{"compound": "Mg2Cd3TeS4", "space_group": "I-4m2", "method": "AMSET without the carriers' screening of phonons (r2SCAN's bands fitted to HSE06's, with spin-orbit coupling)", "share of polar phonons in the pure crystal's scattering of electrons at 900 K [%]": 97, "ratio of the best axis's peak power factor with electrons at 900 K by AMSET to the worst axis's at that doping": 1.0, "peak power factor with electrons at 900 K by AMSET along the best axis [μW/(cm K²)]": 4.0, "conductivity with 10¹⁹ electrons per cm³ at 900 K by AMSET [S/cm]": 54, "mobility with 10¹⁹ electrons per cm³ at 900 K by AMSET [cm²/(V s)]": 34}
{"compound": "NaInS2", "space_group": "I-42d", "method": "AMSET without the carriers' screening of phonons (r2SCAN's bands fitted to HSE06's, with spin-orbit coupling)", "share of polar phonons in the pure crystal's scattering of electrons at 900 K [%]": 86, "ratio of the best axis's peak power factor with electrons at 900 K by AMSET to the worst axis's at that doping": 1.1, "peak power factor with electrons at 900 K by AMSET along the best axis [μW/(cm K²)]": 2.8, "conductivity with 10¹⁹ electrons per cm³ at 900 K by AMSET [S/cm]": 22, "mobility with 10¹⁹ electrons per cm³ at 900 K by AMSET [cm²/(V s)]": 14}